DFT results

According to r²SCAN, hexagonal SmMgPd (#189) (remark: metallic, and in good metals electrons carry most of the heat) has a carrier thermal conductivity at room temperature according to the Wiedemann–Franz law of 12 W m-1 K-1, a K/μ of 3.52, a longitudinal speed of sound of 3.78 km s⁻¹, a transverse acoustic velocity of 1.71 km s⁻¹, a mean sound velocity vm of 1.93 km s⁻¹, a TD of 204 K and a minimum lattice thermal conductivity κ_min of 0.51 W m-1 K-1.
According to r²SCAN, orthorhombic Nb6WAl (#38) has a N(EF) including spin-orbit coupling of 0.76 per eV per atom and an E_coh with spin-orbit coupling of 6.26 eV/atom.